Formula & Space group & Case & Functional & Remark & Result \\
\hline
wurtzite Al0.75Sc0.25N with O on 6.25% of the anion sites and compensating vacancies on 2.08% of the cation sites & - & (0001) film at 0% biaxial strain, one quasi-random Al35Sc12N45O3 cell, uniform polarization reversal through the layered hexagonal structure & PBEsol & the same calculation in r2SCAN+rVV10 missed its lab check; real films switch at far lower fields & forward-switching intrinsic E_c, from the steepest gradient of the energy–polarization path 24.5 MV/cm; ideal coercive field from the steepest point of the switching energy profile, backward 23.4 MV/cm \\
clean (-111) face of m-HfO2 & - & reaction N2H4 → NHNH2* + H* (dissociative adsorption), 1.31 nm² cell & rev-vdW-DF2//r²SCAN+rVV10 & r2SCAN+rVV10 missed its lab check on barriers; a higher saddle may lie on the way & E_act (adsorbed reactants → TS) 0.88 eV; energy of the activated complex with the isolated reactants taken as zero -1.06 eV; activation barrier for the reverse reaction 0.00 eV \\
amorphous indium-gallium oxide (3:1 In:Ga) & - & O atom (bonded to 3 In; 3.06 Å from the defect) at an O vacancy (charge 0; the missing O was bonded to 2 In and 2 Ga; nearest metals Ga at 1.5 Å, Ga at 1.7 Å, In at 2.5 Å, In at 2.7 Å and In at 3.6 Å) & r2SCAN & such values missed their lab check; a learned potential made the glass & oxygen-17 quadrupolar coupling C_Q 4.51 MHz; η_Q 0.11 \\
amorphous Ga2O3 & - & O atom (bonded to 3 Ga at 1.85 to 2.02 Å), defect-free, quenched sample 8 & HSE06 on r²SCAN geometries & such values missed their lab check; a learned potential made the glass & oxygen-17 quadrupolar coupling C_Q 6.63 MHz \\
zircon (ZrSiO4) & - & Al–N complex (Al(Si)–N(O)), charge +3, spin 1/2, about C1 symmetry, nucleus: Al with 4 O at 1.70 to 1.81 Å, part of the defect, 2.94 Å from the atom with the most spin & PBEsol on HSE06 geometries & the isotropic part lacks core polarization & ²⁷Al Fermi contact coupling A_iso -0.41 MHz; axial part b of the aluminum-27 hyperfine interaction (A∥ = A_iso + 2b) 0.66 MHz \\
α-cristobalite SiO2(101) slab bearing 4.9 single silanols (≡Si-OH) per square nanometer of surface & - & band of the antisymmetric Mo-Cl stretch of Cl bonded to Mo (the higher in wavenumber of 2 such; one mode per cell) at the reacting site before the step O-MoCl4* + AlEt3 → O-MoEtCl3* + AlEt2Cl (earlier: MoCl5 binds at O-H and loses Cl as HCl), 1.6 nm² cell & PBEsol & such values missed their lab check in r2SCAN+rVV10 & vibrational frequency in the harmonic approximation 435 1/cm \\
amorphous Al2O3 on an amorphous In3GaZn2O8 substrate & - & added F atom (bonded to 1 Al at 1.80 Å and 1 In at 2.12 Å with an angle of 128°; 0.8 Å into the amorphous In3GaZn2O8 from the interface) at an O vacancy with added 2 F (charge 0; 0.7 Å into the amorphous In3GaZn2O8 from the interface) in a stack & HSE06 & one small model of the interface & net charge on F from ground-state IAO population analysis -0.52 e \\
Cl-precovered Mo(110) (8.9 Cl per nm²) with adsorbed CH3OH & - & 1.12 nm² cell & optB88-vdW//rev-vdW-DF2 & the same calculation in rev-vdW-DF2 missed its lab check on clean surfaces; it binds differently on the clean surface & shift in adsorption energy vs. the clean surface (positive if weaker) 0.61 eV \\
C & Fd-3m, cubic & Mg at a substitutional site (Mg(C)), neutral, 2 unpaired electrons & PBEsol (partly with r²SCAN force constants) + T-matrix and Boltzmann transport & the same calculation in r2SCAN missed its lab check; leaves out scattering by the defect's spin or reorientation; rough, as its spin state depends on the k-points; sensitive to a small gap between the defect's levels & n_defect for a 10% reduction in κ_L at 300 K 5.4e+17 cm⁻³; n_defect for a 50% reduction in κ_L at 300 K 8e+18 cm⁻³ \\
Cu & Fm-3m, cubic & freestanding 1.14 nm (110) film, 9 atomic layers, with 5.5 O atoms/nm² adsorbed in an ordered layer on the top face, 300 K, current along [001] & r2SCAN & not checked against measurements & G_ball/W (ΔE_F = -0.2 eV) 9.10 G₀/nm; G_ball/W (ΔE_F = -0.1 eV) 9.39 G₀/nm; G_ball/W (ΔE_F = +0.1 eV) 10.1 G₀/nm; G_ball/W (ΔE_F = +0.2 eV) 10.8 G₀/nm \\
low-density amorphous InGaZnO4 (mass density 5.53 g/cm³) containing an H_i defect & - & mean over samples & DD-PBE0 + transition-state theory with r²SCAN prefactors & a learned potential made the glass; the activation energy is too high, to judge by measurements & common logarithm of the defect's diffusion coefficient in cm² s⁻¹, charge state +1, 100 °C -18.9 \\
GaN & - & Al–B complex (Al(Ga)–B(Ga)), charge +1, spin 1/2, about Cs symmetry & r²SCAN on HSE06 geometries & - & total net spin on aluminum atoms 0.00 electrons; total net spin on boron atoms 0.00 electrons; total net spin on gallium atoms -0.01 electrons; total net spin on nitrogen atoms 1.02 electrons \\